Relaxed structures from a DFT study of an O vacancy near the interface of amorphous Al2O3 on monolayer WSe2

They can include metastable forms and reference structures, such as a clean host or a free molecule. Learned potentials proposed many of the starting structures, and made any amorphous part.

A reaction's end (Al64H9O99Se32W16, charge +1), relaxed in r2SCAN+rVV10:
220
Lattice="13.1978 0 0 0 11.4296 0 0 0 19.3007" pbc="T T T"
Se 3.863 6.536 1.546
Se 5.514 9.425 1.543
Se 0.58 0.836 1.622
Se 3.861 0.847 1.575
Se 7.176 0.858 1.582
Se 10.472 0.868 1.649
Se 2.203 3.694 1.589
Se 5.521 3.69 1.586
Se 8.818 3.719 1.623
Se 7.176 6.546 1.564
Se 0.55 6.558 1.595
Se 10.463 6.586 1.63
Se 2.208 9.421 1.559
Se 8.823 9.43 1.572
Se 12.112 9.432 1.587
Se 12.095 3.744 1.661
W 2.223 5.604 3.241
W 5.515 5.608 3.234
W 3.867 8.448 3.202
W 0.57 8.47 3.243
W 7.155 8.46 3.214
W 5.515 11.325 3.234
W 3.861 2.747 3.253
W 0.569 2.758 3.285
W 7.168 2.752 3.271
W 10.456 2.792 3.308
W 8.807 5.623 3.278
W 12.111 5.636 3.301
W 10.464 8.489 3.268
W 2.233 11.314 3.256
W 8.789 11.312 3.265
W 12.145 11.311 3.279
Se 0.596 0.846 4.929
Se 3.878 0.842 4.919
Se 7.141 0.841 4.927
Se 10.465 0.837 4.918
Se 2.228 3.713 4.934
Se 5.506 3.712 4.92
Se 0.593 6.57 4.92
Se 3.87 6.56 4.892
Se 7.141 6.58 4.91
Se 10.452 6.595 4.948
Se 2.248 9.39 4.888
Se 5.496 9.404 4.874
Se 8.773 9.393 4.897
Se 12.132 9.41 4.933
Se 8.788 3.727 4.962
Se 12.128 3.729 4.97
H 1.428 7.672 7.042
H 1.732 11.341 7.216
Al 10.482 0.454 7.403
H 9.561 6.268 7.446
H 7.452 8.498 7.735
O 9.711 10.281 7.68
O 6.981 9.35 7.786
O 1.524 10.576 7.774
O 12.178 0.499 7.891
O 1.342 2.06 7.943
O 9.473 5.45 7.941
O 1.332 7.683 8.007
O 9.09 1.147 8.109
O 6.885 6.138 8.136
O 4.229 7.51 8.104
O 6.611 0.441 8.313
O 11.685 3.262 8.287
O 7.097 3.394 8.313
O 12.052 6.015 8.312
O 12.118 8.982 8.287
O 4.282 1.937 8.393
Al 8.028 10.888 8.359
Al 12.914 2.132 8.525
O 4.409 4.732 8.519
Al 5.326 8.941 8.48
Al 13.061 10.485 8.496
O 4.224 10.305 8.605
Al 5.396 3.292 8.694
Al 12.863 7.404 8.723
Al 10.942 4.754 8.821
Al 7.959 4.971 8.812
Al 5.377 6.311 8.883
Al 5.051 0.416 8.989
Al 2.743 7.344 9.04
Al 10.551 9.487 9.008
Al 2.61 1.995 9.072
Al 8.313 2.343 9.075
Al 2.462 10.288 9.369
O 9.36 3.704 9.527
O 5.934 8.024 9.819
H 11.326 10.748 9.845
O 2.312 5.863 9.86
O 9.833 8.212 9.882
O 2.717 0.477 10.038
O 0.702 10.087 9.987
O 8.45 10.47 10.07
Al 3.618 4.627 10.177
O 2.878 8.681 10.218
O 13.148 1.774 10.291
O 2.482 3.199 10.397
O 5.318 3.369 10.518
O 0.085 7.436 10.476
O 7.789 1.717 10.609
O 4.934 5.91 10.64
O 5.123 0.623 10.73
O 7.629 5.016 10.655
O 10.682 5.503 10.661
Al 1.014 6.005 11.131
Al 8.572 8.95 11.12
Al 9.266 4.431 11.237
Al 12.05 0.834 11.331
O 0.093 4.467 11.279
Al 10.752 7.263 11.295
Al 8.606 0.271 11.433
Al 13.189 9.25 11.401
Al 6.192 1.806 11.527
Al 0.982 2.842 11.515
Al 5.778 7.66 11.499
O 10.306 0.908 11.633
Al 6.046 4.74 11.58
Al 3.554 0.597 11.68
O 11.488 8.874 11.789
O 9.124 7.451 11.98
Al 3.007 8.646 12.014
O 6.934 8.923 12.013
O 10.474 3.452 12.159
Al 11.748 4.719 12.191
O 12.732 10.874 12.25
O 3.624 10.344 12.41
O 7.102 0.438 12.539
O 2.047 6.241 12.486
O 9.091 10.092 12.481
O 1.909 1.026 12.557
O 6.639 3.281 12.635
O 6.476 6.351 12.632
O 4.414 7.787 12.636
O 1.324 8.871 12.553
O 11.704 6.472 12.674
O 4.341 1.885 12.803
O 12.591 1.867 12.753
O 4.547 4.765 13.02
O 1.835 3.477 13.068
O 8.784 5.093 13.12
Al 10.809 9.976 13.127
Al 8.14 6.733 13.16
Al 10.589 1.928 13.271
Al 0.397 0.511 13.533
Al 7.381 9.634 13.616
Al 2.662 5.131 13.713
O 8.762 2.193 13.776
O 12.243 4.291 13.848
Al 5.042 6.463 13.808
Al 2.793 1.967 13.908
Al 5.235 3.209 13.911
Al 7.979 3.763 13.891
O 10.816 0.08 14.061
Al 7.539 0.987 14.138
Al 3.98 10.367 14.14
Al 11.836 7.066 14.311
Al 1.21 8.966 14.298
Al 0.514 3.554 14.382
O 7.932 8.02 14.356
O 10.987 8.681 14.421
O 5.616 9.946 14.619
O 0.536 10.547 14.735
O 3.604 6.2 14.833
O 7.965 10.858 14.789
O 3.371 0.451 14.873
O 6.179 1.804 14.926
O 1.011 1.873 14.879
O 6.588 4.311 14.859
O 2.911 9.091 14.85
O 11.007 2.322 15.014
O 3.71 3.203 14.959
O 1.444 4.916 15.041
O 0.242 7.646 14.963
Al 11.248 4.066 15.35
O 11.136 5.95 15.503
O 5.885 6.953 15.457
Al 10.682 0.649 15.761
O 9.443 4.179 15.936
Al 7.602 7.631 16.102
Al 10.602 8.939 16.169
O 12.844 3.614 16.254
Al 4.437 6.431 16.349
O 8.99 1.2 16.412
Al 5.804 10.14 16.405
Al 8.273 10.908 16.546
Al 3.259 0.517 16.649
O 12.297 0.532 16.554
Al 6.66 4.696 16.567
O 9.443 7.702 16.565
O 9.969 10.48 16.564
Al 0.243 10.577 16.567
Al 6.123 1.762 16.701
Al 0.345 1.866 16.679
Al 3.664 3.481 16.719
Al 0.932 4.821 16.717
Al 9.689 5.929 16.695
Al 3.07 8.955 16.671
Al 0.229 7.808 16.79
O 7.222 9.215 16.827
O 7.802 5.975 16.898
O 12.196 9.074 16.921
Al 9.005 2.818 17.026
O 4.885 4.795 16.998
O 1.388 9.17 17.026
O 4.11 10.381 16.968
O 6.631 0.148 17.082
O 1.558 0.5 17.099
O 4.374 1.871 17.166
O 7.191 3.102 17.265
O 2.062 3.616 17.349
O 3.784 7.599 17.374
O 0.421 6.268 17.489
O 10.274 2.849 18.235
O 10.54 5.457 18.167
H 11.448 5.783 18.22
O 12.845 2.19 18.414
H 11.843 2.375 18.361
H 10.463 3.81 18.404
H 0.042 2.915 18.917

A reaction's end (Al64H9O99Se32W16, charge +1), relaxed in r2SCAN+rVV10:
220
Lattice="13.1978 0 0 0 11.4296 0 0 0 19.3007" pbc="T T T"
Se 4.116 1.084 1.512
Se 7.432 1.087 1.511
Se 2.464 3.926 1.532
Se 5.773 3.924 1.524
Se 0.814 6.789 1.541
Se 4.124 6.765 1.495
Se 7.433 6.772 1.505
Se 2.463 9.652 1.505
Se 5.771 9.65 1.477
Se 9.082 9.651 1.508
Se 12.366 9.662 1.529
Se 0.838 1.069 1.563
Se 10.726 1.077 1.556
Se 9.065 3.942 1.559
Se 12.363 3.96 1.588
Se 10.723 6.806 1.556
W 4.13 8.679 3.143
W 2.487 0.125 3.192
W 5.772 0.125 3.162
W 9.064 0.121 3.189
W 12.377 0.125 3.215
W 0.832 2.982 3.225
W 4.12 2.981 3.195
W 7.417 2.978 3.202
W 10.71 2.981 3.223
W 2.486 5.83 3.187
W 5.775 5.836 3.179
W 9.069 5.845 3.21
W 12.363 5.853 3.23
W 0.82 8.705 3.185
W 7.415 8.69 3.15
W 10.72 8.706 3.203
Se 0.842 6.798 4.846
Se 4.135 6.793 4.837
Se 7.408 6.808 4.849
Se 2.503 9.631 4.817
Se 5.759 9.643 4.804
Se 9.037 9.638 4.83
Se 0.839 1.07 4.877
Se 4.139 1.07 4.855
Se 7.409 1.064 4.855
Se 10.706 1.066 4.875
Se 2.484 3.936 4.88
Se 5.767 3.938 4.862
Se 9.054 3.932 4.881
Se 12.368 3.934 4.895
Se 10.709 6.81 4.888
Se 12.376 9.652 4.871
H 1.409 7.319 7.039
H 1.917 10.506 6.953
H 9.552 6.121 7.419
H 7.407 8.498 7.641
O 12.353 0.461 7.811
O 6.912 9.329 7.75
O 9.669 10.187 7.793
O 1.564 10.336 7.835
O 1.379 2.218 7.958
O 9.446 5.33 7.955
O 1.328 7.448 8.003
O 6.865 6.097 8.15
O 4.226 7.474 8.182
Al 10.641 0.294 8.286
O 6.628 0.493 8.316
O 9.103 1.052 8.262
O 7.027 3.361 8.308
O 12.143 8.83 8.32
Al 7.995 10.828 8.347
O 4.264 1.893 8.422
O 12.027 5.854 8.395
Al 12.968 2.086 8.512
O 11.597 3.082 8.455
Al 5.33 8.891 8.549
Al 13.068 10.383 8.491
O 4.377 4.713 8.561
Al 5.34 3.265 8.704
Al 12.872 7.242 8.737
O 4.246 10.266 8.672
Al 7.915 4.908 8.821
Al 10.876 4.619 8.869
Al 5.371 6.266 8.921
Al 5.067 0.389 9.007
Al 10.568 9.315 9.015
Al 2.598 1.956 9.095
Al 8.162 2.238 9.067
Al 2.725 7.26 9.083
Al 2.471 10.22 9.415
O 9.248 3.604 9.582
O 2.318 5.792 9.947
O 5.977 7.996 9.888
O 9.739 8.135 9.923
O 0.686 10.055 10.028
O 2.665 0.428 10.056
O 8.132 10.381 10.088
Al 3.623 4.567 10.237
O 0.014 1.73 10.313
O 2.857 8.611 10.259
O 2.495 3.139 10.459
O 5.259 3.353 10.549
O 0.122 7.359 10.48
O 7.687 1.683 10.653
O 7.559 5 10.673
O 10.588 5.425 10.692
O 4.919 5.894 10.687
O 5.063 0.596 10.753
H 10.072 1.934 11.139
Al 8.479 8.92 11.147
Al 12.057 0.683 11.194
Al 0.995 5.934 11.173
O 0.047 4.408 11.308
Al 9.158 4.389 11.272
Al 10.637 7.18 11.321
Al 8.389 0.153 11.417
Al 13.155 9.125 11.369
O 10.173 1.01 11.475
Al 0.984 2.808 11.496
Al 5.722 7.593 11.548
Al 6.104 1.78 11.583
Al 6.011 4.699 11.623
Al 3.491 0.541 11.698
O 11.475 8.727 11.765
O 9.039 7.433 12.047
O 10.393 3.361 12.14
Al 2.951 8.578 12.056
O 6.858 8.879 12.147
Al 11.68 4.641 12.185
O 9.205 10.145 12.287
O 12.574 10.752 12.27
O 3.563 10.288 12.457
O 6.982 0.407 12.575
O 1.815 0.949 12.588
O 1.971 6.195 12.561
O 1.263 8.818 12.573
O 12.415 1.719 12.731
O 6.571 3.247 12.682
O 6.408 6.283 12.698
O 11.607 6.373 12.696
O 4.357 7.729 12.697
O 4.254 1.829 12.835
O 1.751 3.407 13.103
O 4.455 4.71 13.059
O 8.719 5.028 13.131
Al 10.812 9.914 13.066
Al 8.07 6.67 13.207
Al 10.581 1.862 13.347
Al 0.28 0.441 13.538
O 8.713 2.127 13.761
O 12.131 4.159 13.848
Al 2.586 5.064 13.764
Al 7.035 9.451 13.82
Al 2.704 1.902 13.931
Al 5.167 3.153 13.946
Al 4.959 6.378 13.861
O 10.691 0.04 14.024
Al 7.958 3.713 13.998
Al 7.499 0.909 14.164
Al 3.833 10.308 14.2
Al 11.726 7.002 14.315
Al 1.091 8.889 14.311
Al 0.429 3.497 14.411
O 7.802 7.911 14.44
O 10.883 8.623 14.402
O 5.439 9.819 14.747
O 0.409 10.47 14.742
O 7.831 10.721 14.762
O 3.26 0.398 14.922
O 6.115 1.73 14.941
O 0.87 1.8 14.883
O 6.501 4.253 14.9
O 3.515 6.134 14.887
O 2.775 9.032 14.903
O 3.622 3.144 14.988
O 0.124 7.573 14.981
O 10.913 2.243 15.089
O 1.342 4.859 15.071
Al 11.152 3.995 15.368
O 11.012 5.865 15.493
O 5.788 6.867 15.532
Al 10.546 0.548 15.754
O 9.265 4.091 15.833
Al 10.474 8.867 16.15
Al 7.487 7.526 16.183
O 8.807 1.107 16.311
O 12.744 3.554 16.271
Al 4.329 6.366 16.409
O 12.153 0.428 16.548
O 9.828 10.405 16.548
Al 8.124 10.802 16.531
Al 6.544 4.62 16.615
O 9.337 7.62 16.582
Al 5.638 10.033 16.55
Al 0.109 10.492 16.581
Al 3.12 0.465 16.7
Al 6.007 1.674 16.711
Al 0.181 1.776 16.678
Al 9.573 5.848 16.693
Al 2.922 8.893 16.725
Al 3.564 3.417 16.753
Al 0.832 4.752 16.753
Al 0.089 7.733 16.813
O 12.056 8.997 16.915
O 7.098 9.126 16.872
Al 8.859 2.72 16.957
O 4.779 4.729 17.048
O 7.709 5.878 16.962
O 3.947 10.325 17.049
O 6.502 0.054 17.107
O 1.411 0.432 17.107
O 1.242 9.093 17.069
O 4.263 1.8 17.186
O 7.073 3.013 17.275
O 1.971 3.568 17.381
O 3.696 7.563 17.412
O 0.283 6.194 17.506
O 10.139 2.734 18.134
O 10.433 5.313 18.127
H 11.336 5.648 18.211
H 11.661 2.246 18.32
H 10.331 3.688 18.343
O 12.666 2.083 18.398
H 13.015 2.816 18.927

A reaction's end (Al64H9O99Se32W16, charge +1), relaxed in HSE06+D3(BJ):
220
Lattice="13.1978 0 0 0 11.4296 0 0 0 19.3007" pbc="T T T"
Se 3.821 0.793 1.623
Se 7.131 0.801 1.635
Se 2.163 3.64 1.634
Se 5.479 3.635 1.636
Se 0.507 6.502 1.639
Se 3.821 6.484 1.596
Se 7.131 6.491 1.615
Se 2.166 9.367 1.607
Se 5.472 9.37 1.598
Se 8.777 9.375 1.623
Se 12.068 9.376 1.631
Se 0.535 0.784 1.66
Se 10.425 0.813 1.695
Se 8.773 3.661 1.669
Se 12.054 3.687 1.702
Se 10.418 6.527 1.674
W 3.823 8.394 3.24
W 0.527 2.703 3.312
W 3.819 2.692 3.287
W 7.126 2.696 3.307
W 10.415 2.737 3.338
W 2.179 5.55 3.273
W 5.471 5.553 3.271
W 8.762 5.566 3.311
W 12.069 5.579 3.331
W 0.526 8.415 3.274
W 7.113 8.404 3.254
W 10.421 8.433 3.299
W 2.189 11.261 3.285
W 5.472 11.27 3.273
W 8.746 11.256 3.304
W 12.102 11.256 3.307
Se 0.554 0.792 4.941
Se 3.832 0.787 4.939
Se 10.427 0.785 4.93
Se 5.462 3.656 4.941
Se 0.551 6.518 4.938
Se 3.825 6.505 4.914
Se 7.098 6.522 4.932
Se 2.201 9.339 4.907
Se 5.452 9.348 4.899
Se 8.735 9.336 4.922
Se 12.089 9.355 4.946
Se 7.098 0.786 4.95
Se 2.184 3.659 4.95
Se 8.747 3.671 4.98
Se 12.087 3.674 4.983
Se 10.409 6.54 4.962
H 1.417 7.653 7.047
H 1.705 11.378 7.245
Al 10.479 0.451 7.411
H 9.56 6.262 7.447
H 7.443 8.52 7.749
O 9.709 10.286 7.69
O 6.974 9.366 7.805
O 1.514 10.598 7.782
O 12.169 0.52 7.906
O 1.341 2.062 7.954
O 9.473 5.455 7.952
O 1.33 7.685 8.008
O 9.093 1.155 8.108
O 4.228 7.516 8.101
O 6.888 6.141 8.153
O 6.614 0.449 8.329
O 11.712 3.3 8.31
O 7.106 3.401 8.317
O 12.039 6.052 8.319
O 12.123 9.003 8.297
O 4.288 1.95 8.392
Al 8.03 10.902 8.373
Al 12.918 2.151 8.537
O 4.415 4.736 8.513
Al 5.316 8.951 8.482
Al 13.055 10.507 8.515
O 4.225 10.319 8.603
Al 5.405 3.301 8.695
Al 12.865 7.426 8.733
Al 10.95 4.779 8.829
Al 7.961 4.976 8.822
Al 5.377 6.32 8.887
Al 5.051 0.428 8.991
Al 2.744 7.36 9.039
Al 10.556 9.505 9.018
Al 2.618 2.009 9.07
Al 8.325 2.356 9.074
Al 2.463 10.307 9.366
O 9.367 3.715 9.534
O 5.914 8.03 9.818
H 11.34 10.762 9.847
O 2.319 5.879 9.855
O 9.857 8.228 9.897
O 2.733 0.492 10.032
O 0.708 10.108 9.993
O 8.484 10.48 10.072
Al 3.62 4.643 10.162
O 2.88 8.701 10.207
O 13.156 1.792 10.299
O 2.49 3.217 10.387
O 5.334 3.369 10.51
O 0.095 7.449 10.48
O 7.809 1.719 10.601
O 4.935 5.904 10.631
O 5.132 0.636 10.729
O 7.637 5.021 10.657
O 10.693 5.517 10.668
Al 1.026 6.018 11.132
Al 8.61 8.965 11.129
Al 9.278 4.45 11.238
Al 12.066 0.857 11.344
O 0.104 4.483 11.283
Al 10.772 7.277 11.303
Al 8.631 0.285 11.429
Al 0.004 9.267 11.402
Al 6.213 1.813 11.506
Al 0.994 2.86 11.51
Al 5.795 7.683 11.494
O 10.324 0.927 11.632
Al 6.048 4.745 11.566
Al 3.566 0.618 11.673
O 11.508 8.889 11.795
O 9.147 7.465 11.983
Al 3.024 8.674 12.001
O 6.964 8.935 11.995
O 10.482 3.472 12.164
Al 11.76 4.732 12.192
O 12.743 10.892 12.25
O 3.635 10.366 12.397
O 7.123 0.447 12.521
O 1.92 1.046 12.543
O 2.063 6.239 12.477
O 1.343 8.884 12.542
O 9.115 10.11 12.479
O 6.647 3.281 12.614
O 6.482 6.369 12.609
O 4.426 7.805 12.613
O 11.719 6.483 12.673
O 4.345 1.899 12.792
O 12.606 1.885 12.755
O 4.569 4.772 13.002
O 1.848 3.487 13.058
O 8.778 5.107 13.101
Al 8.141 6.748 13.14
Al 10.833 9.998 13.123
Al 10.6 1.947 13.269
Al 0.416 0.533 13.523
Al 7.399 9.653 13.597
Al 2.676 5.135 13.702
O 8.771 2.209 13.766
O 12.257 4.301 13.844
Al 5.05 6.468 13.78
Al 2.804 1.986 13.889
Al 5.244 3.217 13.888
Al 7.975 3.768 13.85
O 10.83 0.102 14.05
Al 7.548 1.004 14.115
Al 3.993 10.391 14.122
Al 11.849 7.089 14.302
O 7.94 8.038 14.331
Al 1.227 8.988 14.283
Al 0.528 3.565 14.371
O 11.008 8.703 14.412
O 5.63 9.975 14.587
O 0.556 10.567 14.714
O 3.381 0.472 14.849
O 6.603 4.316 14.827
O 3.622 6.207 14.809
O 2.929 9.113 14.822
O 7.975 10.88 14.768
O 6.192 1.819 14.899
O 1.025 1.887 14.863
O 3.724 3.22 14.937
O 0.256 7.671 14.94
O 11.019 2.339 15.009
O 1.46 4.925 15.022
Al 11.267 4.083 15.343
O 5.903 6.957 15.418
O 11.157 5.968 15.491
Al 10.694 0.663 15.746
O 9.48 4.2 15.939
Al 7.62 7.65 16.072
O 12.873 3.623 16.241
Al 10.621 8.957 16.155
Al 4.463 6.447 16.317
O 9.014 1.214 16.405
Al 5.825 10.169 16.366
O 12.313 0.54 16.531
Al 6.685 4.714 16.527
O 9.459 7.721 16.537
O 9.981 10.494 16.543
Al 0.264 10.592 16.539
Al 8.29 10.929 16.52
Al 3.274 0.542 16.619
Al 3.093 8.977 16.637
Al 6.142 1.784 16.671
Al 0.347 1.872 16.655
Al 3.69 3.504 16.694
Al 0.96 4.839 16.7
Al 9.707 5.949 16.679
Al 0.25 7.828 16.762
O 7.233 9.236 16.792
O 7.819 5.996 16.858
O 12.218 9.092 16.902
O 4.129 10.405 16.928
Al 9.029 2.836 17.009
O 4.915 4.814 16.966
O 1.41 9.188 16.99
O 6.65 0.17 17.054
O 1.574 0.522 17.074
O 4.393 1.89 17.136
O 7.211 3.12 17.228
O 2.106 3.667 17.342
O 3.816 7.624 17.328
O 0.451 6.292 17.456
O 10.27 2.875 18.241
O 10.538 5.497 18.164
H 11.443 5.816 18.219
O 12.858 2.195 18.401
H 11.867 2.393 18.364
H 10.452 3.831 18.406
H 0.074 2.887 18.926

A reaction's end (Al64H9O99Se32W16, charge +1), relaxed in HSE06+D3(BJ):
220
Lattice="13.1978 0 0 0 11.4296 0 0 0 19.3007" pbc="T T T"
Se 4.071 6.731 1.534
Se 7.381 6.737 1.546
Se 2.411 9.618 1.546
Se 5.719 9.614 1.52
Se 9.03 9.616 1.549
Se 0.783 1.034 1.597
Se 4.065 1.048 1.55
Se 10.674 1.042 1.591
Se 7.379 1.05 1.552
Se 2.413 3.89 1.569
Se 5.721 3.889 1.562
Se 9.015 3.906 1.595
Se 12.312 3.921 1.624
Se 0.76 6.752 1.58
Se 10.671 6.769 1.597
Se 12.313 9.625 1.568
W 2.435 0.091 3.215
W 5.72 0.089 3.189
W 9.013 0.085 3.214
W 12.324 0.089 3.237
W 0.78 2.946 3.247
W 4.068 2.945 3.218
W 7.366 2.942 3.225
W 10.66 2.945 3.246
W 2.433 5.795 3.211
W 5.722 5.8 3.204
W 9.016 5.808 3.234
W 4.077 8.645 3.171
W 0.768 8.669 3.211
W 7.363 8.655 3.179
W 10.668 8.671 3.229
W 12.312 5.816 3.255
Se 4.081 6.757 4.848
Se 2.448 9.6 4.828
Se 5.707 9.607 4.819
Se 8.987 9.603 4.844
Se 0.786 1.035 4.883
Se 4.086 1.036 4.865
Se 7.357 1.029 4.864
Se 10.656 1.03 4.884
Se 2.433 3.901 4.888
Se 5.715 3.901 4.871
Se 9.003 3.895 4.89
Se 12.317 3.897 4.902
Se 0.792 6.763 4.858
Se 7.355 6.771 4.86
Se 10.656 6.774 4.896
Se 12.324 9.618 4.88
H 1.394 7.271 7.049
H 1.911 10.433 6.951
H 9.55 6.12 7.423
H 7.401 8.524 7.643
O 12.35 0.476 7.836
O 6.907 9.347 7.765
O 9.674 10.196 7.812
O 1.564 10.339 7.845
O 1.377 2.225 7.974
O 9.446 5.336 7.96
O 1.325 7.445 8.002
O 6.868 6.095 8.165
O 4.227 7.481 8.18
Al 10.64 0.296 8.294
O 6.636 0.501 8.335
O 9.11 1.061 8.267
O 7.035 3.364 8.315
O 12.149 8.854 8.348
O 4.273 1.904 8.422
O 12.016 5.89 8.404
Al 8.002 10.84 8.363
Al 12.969 2.102 8.528
O 11.618 3.115 8.468
Al 13.075 10.401 8.507
O 4.384 4.718 8.559
Al 5.324 8.9 8.551
Al 5.349 3.274 8.708
Al 12.875 7.263 8.749
O 4.252 10.279 8.675
Al 7.919 4.91 8.829
Al 10.883 4.641 8.871
Al 5.374 6.275 8.925
Al 5.07 0.401 9.01
Al 10.576 9.343 9.046
Al 2.607 1.969 9.094
Al 8.174 2.248 9.071
Al 2.726 7.272 9.081
Al 2.479 10.236 9.416
O 9.255 3.617 9.584
O 2.328 5.804 9.943
O 5.963 8.001 9.884
O 9.759 8.153 9.944
O 0.697 10.081 10.039
O 2.683 0.442 10.052
O 8.16 10.389 10.097
Al 3.63 4.579 10.227
O 0.015 1.746 10.325
O 2.862 8.626 10.251
O 2.502 3.155 10.452
O 5.266 3.358 10.544
O 0.14 7.371 10.484
O 7.707 1.688 10.652
O 7.567 5.001 10.675
O 10.597 5.438 10.7
O 4.923 5.894 10.681
O 5.072 0.607 10.754
Al 12.067 0.697 11.206
H 10.094 1.958 11.164
Al 1.011 5.944 11.175
Al 8.511 8.935 11.161
O 0.057 4.424 11.313
Al 9.17 4.404 11.267
Al 10.652 7.193 11.333
Al 8.416 0.166 11.415
Al 13.171 9.138 11.368
O 10.193 1.029 11.473
Al 0.995 2.827 11.489
Al 5.737 7.605 11.543
Al 6.125 1.779 11.569
Al 6.011 4.705 11.609
Al 3.501 0.559 11.693
O 11.498 8.736 11.773
Al 2.969 8.603 12.044
O 10.401 3.373 12.138
O 9.056 7.443 12.055
O 6.881 8.884 12.137
Al 11.688 4.651 12.187
O 9.232 10.162 12.287
O 12.583 10.764 12.272
O 3.575 10.306 12.445
O 7.005 0.418 12.562
O 1.826 0.96 12.578
O 1.99 6.187 12.554
O 1.284 8.827 12.562
O 12.425 1.728 12.735
O 6.576 3.245 12.66
O 6.413 6.293 12.679
O 11.616 6.379 12.7
O 4.369 7.742 12.678
O 4.258 1.839 12.826
O 4.475 4.713 13.042
O 1.76 3.411 13.093
O 8.714 5.033 13.115
Al 10.837 9.932 13.064
Al 8.071 6.676 13.193
Al 10.599 1.88 13.352
Al 0.296 0.458 13.53
O 8.725 2.14 13.756
O 12.138 4.16 13.845
Al 2.599 5.062 13.754
Al 4.966 6.38 13.837
Al 7.048 9.457 13.808
Al 2.711 1.914 13.914
Al 5.171 3.154 13.924
Al 7.933 3.706 13.931
O 10.704 0.058 14.016
Al 7.514 0.919 14.149
Al 3.845 10.329 14.184
Al 11.739 7.021 14.309
Al 1.109 8.907 14.297
Al 0.439 3.504 14.402
O 7.813 7.92 14.42
O 10.903 8.642 14.396
O 5.452 9.839 14.72
O 0.43 10.485 14.723
O 7.84 10.732 14.742
O 3.271 0.414 14.902
O 6.129 1.74 14.915
O 0.88 1.809 14.869
O 6.517 4.253 14.869
O 3.533 6.133 14.868
O 2.794 9.049 14.877
O 3.633 3.155 14.966
O 1.354 4.864 15.05
O 0.139 7.595 14.958
O 10.924 2.255 15.094
Al 11.169 4.011 15.37
O 11.043 5.884 15.492
O 5.807 6.867 15.494
Al 10.557 0.555 15.742
O 9.318 4.116 15.86
Al 10.493 8.878 16.14
Al 7.505 7.537 16.158
O 8.825 1.114 16.298
O 12.774 3.56 16.26
Al 4.357 6.375 16.38
O 12.167 0.428 16.528
Al 5.655 10.053 16.516
O 9.839 10.413 16.532
Al 8.138 10.813 16.506
Al 6.573 4.631 16.576
O 9.354 7.631 16.561
Al 0.13 10.502 16.554
Al 3.133 0.485 16.674
Al 6.029 1.689 16.682
Al 0.179 1.778 16.657
Al 3.593 3.436 16.73
Al 0.861 4.766 16.735
Al 9.595 5.857 16.687
Al 2.945 8.909 16.694
Al 0.111 7.747 16.785
O 7.106 9.14 16.84
Al 8.887 2.732 16.938
O 7.724 5.894 16.929
O 12.079 9.009 16.898
O 4.812 4.742 17.017
O 1.265 9.107 17.034
O 3.964 10.345 17.015
O 6.519 0.068 17.079
O 1.425 0.452 17.085
O 4.284 1.815 17.157
O 7.096 3.025 17.239
O 2.019 3.62 17.374
O 3.734 7.586 17.367
O 0.325 6.215 17.474
O 10.136 2.74 18.146
O 10.431 5.336 18.135
H 11.322 5.677 18.24
H 11.668 2.252 18.318
O 12.665 2.086 18.382
H 10.319 3.688 18.354
H 13.023 2.793 18.933
